Simulation summary

Formula  Case  Theory  Remark  Mean d(C-Ti) of the bonds to the surface [Å]  Mean d(N-Ti) of the bonds to the surface [Å]  Mean Bader charge of the largest adsorbed fragment of a molecule [e]  Inhibitor-induced change in the dipole moment of the cell, relative to the uninhibited surface, positive if its positive end points away from the surface [e Å]
bare TiN(100)  full inhibitor layer of pyridine (bound by pyridine → C5H4N* + ½ H2), 1.78 nm² cell, 4.5 molecules per nm²  r²SCAN+rVV10  its electronic state is in doubt  2.22  2.19  -0.62  0.25